r2SCAN run on hexagonal NaRb2P in #194, (10-10) slab, 4.6 Å film finished: CBM depth below vacuum = 1.42 eV